When TaSiC2 [P3m1] is calculated with MACE-MPA-0 (machine-learned potential), the shear modulus (Hill average) is 33.69 GPa, the Young's modulus (Hill average) is 95.12 GPa, the elastic constant C11 is 271.1 GPa, the elastic constant C12 is 139.7 GPa, the elastic constant C13 is 122.5 GPa and the elastic constant C33 is 301.8 GPa.
We ran PBEsol on CuH [P63mc] and found that its shear modulus (Hill average) is 34.60 GPa, its Young's modulus (Hill average) is 95.16 GPa, its elastic constant C44 is 37.28 GPa, its Poisson's ratio (Hill average) is 0.375 and its longitudinal speed of sound in a polycrystal is 4.991 km/s.
We ran PET-OMat-S (machine-learned potential) on LiRu3Si2 [P6/mmm] and found that its shear modulus (Hill average) is 39.36 GPa, its Young's modulus (Hill average) is 108.8 GPa, its elastic constant C11 is 164.2 GPa, its elastic constant C12 is 138.7 GPa, its elastic constant C13 is 135.6 GPa and its elastic constant C33 is 285.0 GPa.
We ran PBEsol on wurtzite GaAs [P63mc] and found that its shear modulus (Hill average) is 41.72 GPa, its Young's modulus (Hill average) is 104.2 GPa, its elastic constant C11 is 129.8 GPa, its elastic constant C12 is 46.39 GPa and its elastic constant C13 is 29.26 GPa. Measurements on GaAs (F-43m) find a Young's modulus of 117 GPa. Measurements on GaAs (zincblende, F-43m) find a shear modulus of 48.8 GPa (isotropic polycrystal average).
We ran PET-MAD-S 1.6+D3(BJ) (machine-learned potential) on Sc2GaY3N6 [Cm] and found that its shear modulus (Hill average) is 109.9 GPa and its Young's modulus (Hill average) is 265.5 GPa.
When In3Sb2As [I-4m2] is calculated with PBE, the shear modulus (Hill average) is 20.51 GPa, the Young's modulus (Hill average) is 52.55 GPa, the elastic constant C11 is 71.42 GPa, the elastic constant C12 is 18.09 GPa, the elastic constant C13 is 30.65 GPa and the elastic constant C33 is 58.12 GPa.
We ran SevenNet-0 (machine-learned potential) on HgZn5O6 [P3m1] and found that its shear modulus (Hill average) is 28.98 GPa, its Young's modulus (Hill average) is 80.50 GPa, its elastic constant C11 is 156.6 GPa, its elastic constant C12 is 99.49 GPa, its elastic constant C13 is 92.90 GPa and its elastic constant C33 is 208.4 GPa.
We ran MACE-MPA-0 (machine-learned potential) on ZrNbGe2Si2 [C2] and found that its shear modulus (Hill average) is 101.7 GPa, its Young's modulus (Hill average) is 252.6 GPa, its Poisson's ratio (Hill average) is 0.241, its longitudinal speed of sound in a polycrystal is 6.761 km/s, its transverse speed of sound in a polycrystal is 3.947 km/s and its elastic Debye temperature is 513.6 K.
We ran MACE-MPA-0 (machine-learned potential) on Sc2InGaO6 [P-6m2] and found that its shear modulus (Hill average) is 62.86 GPa, its Young's modulus (Hill average) is 167.0 GPa, its elastic constant C11 is 248.5 GPa, its elastic constant C12 is 153.8 GPa, its elastic constant C13 is 110.0 GPa and its elastic constant C33 is 226.7 GPa.
We ran PBEsol on Ti3Mo3C2O4 [P-3m1] and found that its shear modulus (Hill average) is 140.6 GPa, its Young's modulus (Hill average) is 359.5 GPa, its elastic constant C11 is 459.2 GPa, its elastic constant C12 is 146.2 GPa, its elastic constant C13 is 177.9 GPa and its elastic constant C33 is 514.7 GPa.
When LaScAl2O6 [Fm-3m] is calculated with SevenNet-l3i5 (machine-learned potential), the shear modulus (Hill average) is 114.0 GPa, the Young's modulus (Hill average) is 288.5 GPa, the elastic constant C11 is 325.5 GPa, the elastic constant C12 is 144.9 GPa, the elastic constant C44 is 133.2 GPa and the Poisson's ratio (Hill average) is 0.266.
When HgZn3S2Se2 [P3m1] is calculated with Stillinger-Weber (force field), the shear modulus (Hill average) is 29.67 GPa, the Young's modulus (Hill average) is 78.40 GPa, the elastic constant C11 is 111.0 GPa, the elastic constant C12 is 53.96 GPa, the elastic constant C13 is 50.94 GPa and the elastic constant C33 is 124.6 GPa.